DFT results

We ran DFT (r2SCAN) on the (11-20) surface of In3Ga2P2Sb3 (R3m) (6.5 Å film) and found that its mean distance to the nearest neighbour is 2.587 Å, its distance between the film's outermost nuclei is 5.227 Å and its shortest distance between two atoms is 2.377 Å.
When Nb substituting for Si in stannite Cu2ZnSiTe4 (I-42m) (1 in 4) is calculated with DFT (r2SCAN), the lattice constant a is 6.016 Å, the lattice constant c is 11.91 Å, the mean distance from the doped site to its 4 nearest neighbours is 2.675 Å and the change in volume per atom is 1.363 %.
When the (001) facet of Mg8Rh2Au (C2/m) (6.2 Å thin film) is calculated with DFT (LDA), the calculated band gap is 0.0 eV.
We ran DFT (r2SCAN) on Ni3AgCu4 (Pmm2) and found that its net moment is 0.1 μB/atom.
When the (010) surface of KRuPb2O6 (P21/c) (6.3 Å film) is calculated with hybrid DFT (HSE06), the net moment is 0.1 μB/atom.
We ran DFT (r2SCAN) on the (10-10) facet of CaPd2Sn (P63/mmc) (3.9 Å thin film) and found that its work function is 3.4 eV.
We ran DFT (r2SCAN) on substitutional strontium on the lanthanum site in LaCo4B4 (P42/n) (substituted fraction x = 1/4) and found that its substitution energy is 1.0 eV.
When ordered Ca5N2Se1.5S0.5 (P1) is calculated with r2SCAN+D4, the mean electron mass is 0.35 m_e.
When the (11-20) surface of V2CGe (R3m) (5.9 Å film) is calculated with HSE12s, the work function is 3.9 eV.
We ran DFT (LDA) on Mg2HgS3 (Fdd2) and found that its calculated widest gap near the Fermi level is 1.531 eV and its calculated gap between filled and empty levels is 1.531 eV.
We ran DFT (LDA) on substitutional gallium on the tin site in Ca4SnP (P4/mmm) (substituted fraction x = 1/4) and found that its density of states within about 0.4 eV of the Fermi level is 0.475 states/eV per atom.
We ran TPSS on Nb2WB6 (R-3m) and found that its density of states within about 0.4 eV of the Fermi level is 0.379 states/eV per atom.
We ran DFT-PBEsol on the (11-20) facet of Co3PtCu3 (R3m) (3.8 Å thin film) and found that its net moment is 0.8 μB/atom.
We ran MACE-MPA-0 (machine-learned potential) on the (11-20) facet of Ag6Cu (R-3) (11.2 Å thin film) and found that its surface energy is 0.9 J/m2.
We ran rev-vdW-DF2 on the (100) surface of AuAg (Pmma) (11.9 Å film) and found that its work function is 5.1 eV.
We ran PBEsol+DMFT on a neutral cobalt-site vacancy in CoNi2 (Immm) (simulation box of 27 atoms) and found that its largest lasting moment of a d shell in the paramagnet is 1.325 μB and its largest instantaneous moment of a d shell is 1.773 μB.